r²SCAN+rVV10 predicts that Y4As2Se3 (P6_3/mmc, hexagonal) has a calculated VBM–CBM gap of 0.87 eV.